Calculations on nickel monosilicide(001) (Pmmn, #59) (9.4 Å thin film) with GGA-PBEsol yield a WF of 4.6 eV. Experimentally, NiSi (Pnma) has a work function of 4.84 eV (approximate value).
Calculations on MnP-type palladium monosilicide(010) (Pnma, #62) (5.1 Å thin film) with GGA-PBEsol yield a WF of 4.7 eV.
With GGA-PBEsol, we obtain for CoAuSi$_{2}$(010) (Pmn2$_{1}$, #31) (11.0 Å thin film) a WF of 4.9 eV.
Calculations on a slab model of the (110) surface of gallium(III) phosphide (ca. 10 Å thick, outermost phosphorus exchanged for antimony) with GGA-PBE (remark: doubtful) yield a WF of 3.9 eV.
With WC, we obtain for hafnium monosilicide(10-10) (P6$_{3}$/mmc, #194) (12.9 Å thin film) a WF of 4.5 eV.
Calculations on a slab model of the (100) surface of ThAgPO (film thickness ~8 Å, plane indexed on the ordered lattice) with DFT-LDA yield a WF of 3.5 eV.
Calculations on TiNbO$_{4}$(100) (Cmmm, #65) (13.2 Å thin film) with GGA-PBEsol yield a WF of 4.8 eV.
Calculations on the (10-10) surface of Zr2TiN3 (P-3m1) (8.2 Å film) with GGA-PBEsol yield a WF of 3.7 eV.
With r²SCAN, we obtain for PtHgPb$_{4}$(100) (I422, #97) (7.6 Å thin film) a WF of 3.9 eV.
With RPBE, we obtain for the (001) facet of osbornite (titanium mononitride) (6.4 Å thin film) a WF of 2.7 eV. Experimentally, TiN (Fm-3m) has a work function of 4.7 eV.
Calculations on FeB-type titanium monosilicide(100) (Pnma, #62) (6.5 Å thin film) with GGA-PBEsol yield a WF of 3.0 eV.
Calculations on TiNbRu$_{2}$(110) (P4/mmm, #123) (6.6 Å thin film) with GGA-PBEsol yield a WF of 4.3 eV.
Calculations on a freestanding sheet of mackinawite (ferrous sulfide) (layer count 3) with rVV10 (remark: doubtful) yield a WF of 5.0 eV.
With GGA-PBEsol, we obtain for Ti$_{2}$IrNiGe$_{2}$(100) (Pmn2$_{1}$, #31) (7.7 Å thin film) a WF of 4.6 eV.
Calculations on the (10-10) surface of Ti3Nb3Bi2 (R32) (8.7 Å film) with GGA-PBEsol yield a WF of 3.8 eV.
With GGA-PBE, we obtain for the (11-20) surface of Bh CoPt (P-6m2) (8.0 Å film) a WF of 4.7 eV.
Calculations on ZrTa$_{2}$C$_{3}$(001) (Immm, #71) (19.3 Å thin film) with r²SCAN yield a WF of 4.2 eV.
Calculations on Si$_{3}$Ge$_{2}$C$_{3}$(110) (Fmm2, #42) (11.9 Å thin film) with MS2 yield a WF of 4.9 eV.
Calculations on the (110) surface of TiCo (Pm-3m) (4.1 Å film) with r²SCAN (remark: doubtful) yield a WF of 4.2 eV.
With optB88-vdW, we obtain for the (11-20) surface of Cu2SnBi (P-6m2) (8.5 Å film) a WF of 4.4 eV.
Calculations on the (010) surface of TaWSi4 (Cmmm) (4.0 Å film) with GGA-PBEsol yield a WF of 4.5 eV.
Calculations on the (110) surface of TaNbRu2 (P4/mmm) (6.4 Å film) with GGA-PBEsol yield a WF of 4.7 eV.
Calculations on Hf$_{2}$PtNiSn$_{2}$(11-20) (R3m, #160) (8.7 Å thin film) with PW91 yield a WF of 4.0 eV.
With rev-vdW-DF2, we obtain for a freestanding sheet of ordered Ge$_{0.5}$Sn$_{0.5}$S$_{0.5}$Te$_{0.5}$ (Amm2, #38) (layer count 3) (remark: doubtful) a WF of 4.6 eV.
Calculations on ordered Hf$_{0.75}$Zr$_{0.25}$N(010) (C2/m, #12) (6.4 Å thin film) with GGA-PBEsol yield a WF of 3.4 eV.
Calculations on Th$_{2}$Al(101) (I4/mcm, #140) (13.5 Å thin film) with r²SCAN yield a WF of 3.1 eV.
Calculations on the (10-10) surface of HfMnGe (P-62m) (22.6 Å film) with r²SCAN (remark: doubtful) yield a WF of 3.6 eV.
With GGA-PBEsol, we obtain for a (0001) film of Fe (about 10 Å thick, with Ni for the outermost Fe) (remark: doubtful) a WF of 5.0 eV.
Calculations on the (110) surface of NiSi2 (Fm-3m) (3.8 Å film) with r²SCAN yield a WF of 4.5 eV. Measurements on NiSi2 (Fm-3m) find a work function of 5.03 eV.
With GGA-PBE, we obtain for a slab model of the (100) surface of ordered W$_{0.5}$Mo$_{0.5}$GeSi (~8 Å thick, indexed on the ordered crystal's axes, outermost Ge replaced by Sn) a WF of 4.4 eV.
Calculations on a freestanding sheet of 1T-titanium diselenide (P-3m1, #164) (layer count 3) with DFT-LDA yield a WF of 5.6 eV.
With GGA-PBEsol, we obtain for a (11-20) film of Ag (about 7 Å thick, with In for the outermost Ag) a WF of 4.2 eV.